According to SevenNet-0 (machine-learned potential), TiTaCo6 (P4/mmm) has an elastic constant C44 of 93.97 GPa, a Poisson's ratio (Hill average) of 0.363, a longitudinal speed of sound in a polycrystal of 5.207 km/s, a transverse speed of sound in a polycrystal of 2.415 km/s and an elastic Debye temperature of 355.5 K. At the r²SCAN level, stishovite (SiO2) (P42/mnm) shows a hole mass (harmonic mean over directions) of 1.225 m_e. Experiment gives Al2SiO5 (P-1) a band gap of 9.4 eV (kyanite, 300 K, normal-incidence specular reflectance). According to PBE+D3, kyanite (Al2SiO5) has a calculated smallest direct gap of 5.802 eV. At the LDA level, ordered Ge0.125Si0.875 (Amm2) (biaxially strained by +1% in the (100) plane, cell otherwise fixed) shows a mean electron effective mass of 0.32 m_e. At the CHGNet 0.3.0 (machine-learned potential) level, CuIn2GeO6 (P-6m2) (+2.4% biaxial strain in the (0001) plane, other dimensions held) shows an energy relative to the unstrained cell of 13.10 meV/atom and a mean in-plane stress, positive in tension of 6.596 GPa. According to AM05, YLuAl2O6 (P21/c) has a calculated band gap of 2.8 eV. According to GGA-PBEsol, ordered In0.5Ga0.5Se0.25Te0.75 (Fmm2) has a lattice constant a of 6.571 Å, a lattice constant b of 11.49 Å, a lattice constant c of 11.61 Å, a density of 6.295 g/cm³ and a mean distance to the nearest neighbour of 2.738 Å. According to PBE+D3(BJ), MgZnCl4 (C2/m) (+1.6% biaxial strain in the (100) plane) has a lowest optical phonon at the zone centre (negative if imaginary) of 87.56 cm⁻¹. According to LAK, PbCd5S3Se3 (Cm) (remark: doubtful: it includes the strain energy of another functional's geometry) has a formation energy of -0.8 eV/atom. At the WC level, Ni3Al (Fm-3m) (at a pressure of 3 GPa) shows a density of states within about 0.2 eV of the Fermi level of 0.696 states/eV per atom and a mean Fermi velocity of 3.134 10⁵ m/s. At the HSE06@PBE level, Al6As5Sb (P3m1) (+1% biaxial strain in the (0001) plane) shows a calculated band gap of 1.3 eV. According to GGA-PBEsol, FeNi2O4 (Fd-3m) (remark: doubtful) has a lattice constant a of 7.989 Å, a density of 6.182 g/cm³, a mean distance to the nearest neighbour of 1.835 Å, a shortest distance from Ni to its first shell of neighbours of 1.967 Å and a longest distance from Ni to its first shell of neighbours of 1.967 Å.